Simulation summary

At the r2SCAN+rVV10 level, TiO2-terminated tetragonal SrTiO3(001), initially clean, with 5.0 HCl nm⁻² adsorbed (1.21 nm² supercell) (remark: a rebuilt layer, which a real surface needn't reach; from a provisional projection) shows a mean Cl-Ti ICOHP for added Cl bonded to 1 Ti of -3.94 eV and a mean BO(Cl–Ti) by ICOBI, added Cl bonded to 1 Ti of 0.75.